Simulation summary

When the B PKA in boron nitride (BN) (F-43m, cubic) (struck atom bonded to 4 N, 97.2 eV transferred, single event, 184 atoms per cell, 0 K, initial momentum along [-1 0.15 0.55], 46° off the direction to a bonded atom, N lying 2.9 Å downrange at a lateral offset of 0.7 Å) is calculated with PBEsol on r²SCAN geometries (remark: not checked against measurements), the excess energy of the relaxed damaged cell over the undamaged cell is 14.86 eV.